uncovered Ru(0001) compared with hydroxyl-covered monoclinic ZrO2(-111), bridging OH density 4.5 nm⁻², initial uptake of bis(ethylcyclopentadienyl)ruthenium with no inhibitor, precursor partial pressure 10 Pa by transition-state theory on r2SCAN+rVV10 (no better than guessing on published processes) (remark: this method missed its lab check on sticking probabilities; first steps on ideal surfaces, not a film's selectivity; this approach missed its lab check on selectivity; uptake on Ru(0001) may be too high; uptake on ZrO2 may be too high) → log10 of the relative uptake rate on Ru(0001) versus ZrO2 at 150 °C 15.7, log10 of the relative uptake rate on Ru(0001) versus ZrO2 at 250 °C 13.8, log10 of the relative uptake rate on Ru(0001) versus ZrO2 at 350 °C 12.5